Computed values

| Crystal | Symmetry | Method | Remark | Mixing energy relative to CaF$_{2}$ and MgF$_{2}$ in the Fm$\bar{3}$m structure [meV per atom] |
|---|---|---|---|---|
| Ca3MgF8 | Pm-3m | GGA-PBE | doubtful: the cell and its end members may not have kept one structure | 31.23 |
| CaMg3F8 | Pm-3m | WC | doubtful: it includes the strain energy of another functional's geometry | 33.44 |